Calculated properties

- methylated amorphous SiO2 with 2.8 Si-CH3/nm² and 1.4 OH/nm² (model of SiOCH), reaction O-[C5H10F3Si]* + Ru(EtCp)2 → O-Ru(EtCp)* + [C5H10F3Si]EtCp (Ru(EtCp)2 = bis(ethylcyclopentadienyl)ruthenium) at a full inhibitor layer of (dimethylamino)dimethyl(3,3,3-trifluoropropyl)silane (bound by SiMe2(C2H4CF3)(NMe2) + H* → SiC5H10F3* + C2H7N; 0.7 per nm²), 1.45 nm² supercell, gas pressure 10 Pa: transition-state theory on r2SCAN+rVV10 (remark: not checked against measurements; a higher saddle may lie on the way; from a constrained structure, not a true saddle; one patch of a glass that a learned potential made; the slab may have a lower form; with estimated vibrations) log10 of the frequency factor for reaction of the adsorbed molecule in s⁻¹ at 250 °C 13.2, log10 of the rate constant from the adsorbed state in s⁻¹ at 250 °C -19.0
- bare (110) face of tungsten, reaction MoCl5 → MoCl4* + Cl* at a full inhibitor layer of C6H6 (bound by C6H6 → C6H5* + ½ H2; 2.7 per nm²), less one molecule per cell,, 1.48 nm² supercell, gas pressure 10 Pa: transition-state theory on r2SCAN+rVV10 (remark: not checked against measurements; from a constrained structure, not a true saddle; with estimated vibrations) log10 of the frequency factor for reaction of the adsorbed molecule in s⁻¹ at 400 °C 13.2, log10 of the rate constant from the adsorbed state in s⁻¹ at 400 °C 10.5
- a-Si3N4 with 4.3 NH2/nm² and 4.3 NH/nm², reaction [C4H10O3Si]H* + MoO2Cl2 → [C4H10O3Si]MoO2Cl* + HCl at a full inhibitor layer of butyltrihydroxysilane (bound by Si(nBu)(OH)3 + NH2* → SiC4H11O3* + NH3; 3.4 per nm²), less one molecule per cell,, 1.16 nm² supercell, gas pressure 10 Pa: transition-state theory on r2SCAN+rVV10 (remark: not checked against measurements; its edge-sharing tetrahedra may be unusually reactive; one patch of a glass that a learned potential made; the reference layer relaxed to a lower form; the slab has a lower form; with estimated vibrations) log10 of the frequency factor for reaction of the adsorbed molecule in s⁻¹ at 400 °C 13.2, log10 of the rate constant from the adsorbed state in s⁻¹ at 400 °C 4.9
- Ru(0001)-(2×2)-O (0.25 ML, hcp sites), reaction Ru(dmbd)(CO)3 → C9H9O3Ru* + H* (by C-H scission, on the surface's metal atoms; Ru(dmbd)(CO)3 = tricarbonyl(2,3-dimethylbutadiene)ruthenium), 1.01 nm² supercell, gas pressure 10 Pa: transition-state theory on r2SCAN+rVV10 (remark: this method missed its lab check on sticking probabilities; with estimated vibrations) log10 of the frequency factor for reaction of the adsorbed molecule in s⁻¹ at 250 °C 13.1, log10 of the rate constant from the adsorbed state in s⁻¹ at 250 °C -3.7